Simulation summary

HSE06 gives K2BiSbS2Te2 (Pm) (3 + 3 superlattice) (remark: doubtful: it includes the strain energy of another functional's geometry) a formation energy of -0.66 eV per atom.